NiFe2C (Cc) / PET-OMat-S (machine-learned potential) / Hill-averaged shear modulus G_H: 72.54 GPa / VRH Young's modulus: 194.2 GPa / highest Gamma-point phonon wavenumber of the calculated cell: 634.0 cm-1 / mixing energy relative to Ni3C and Fe3C in the R-3c structure: 29.04 meV atom⁻¹